Within DD-PBE0 + transition-state theory with r²SCAN prefactors, interstitial chlorine in low-density amorphous InGaZnO4 (4.75 g/cm³) (average over sites) (remark: a learned potential made the glass; not checked against measurements; a lower hop is often missed; one hop doesn't show how mobile it is) is found to have a log10 k_hop for Cl relocating by its lowest-barrier hop, k in s⁻¹, q = -1, 100 °C of 0.7, a log10 k_hop for Cl relocating by its lowest-barrier hop, k in s⁻¹, q = -1, 250 °C of 4.0 and a log10 k_hop for Cl relocating by its lowest-barrier hop, k in s⁻¹, q = -1, 400 °C of 5.8.